Simulation summary

PBEsol predicts that a fluorine dopant on an oxygen site in cubic Ag₂O (1-in-8 replacement) (remark: doubtful) has a substitutional energy of -0.14 eV.
PBE predicts that Bi₂VMn (P-3m1) has a formation energy from the elements of 0.29 eV/atom.